DFT results

[DFT (r2SCAN)] monoclinic hafnium(IV) oxide (space group P2_1/c, #14), vacancy–Sn defect pair (v_O–Sn_Hf), charge 0, on the O site with 3 Hf at 2.04 to 2.14 Å, atom: Hf with 6 O at 2.02 to 2.16 Å, 2.2 Å from the defect: ground-state q_Bader(Hf) = 2.58 e, Bader charge difference Δq of Hf (defective minus pristine crystal) = -0.07 e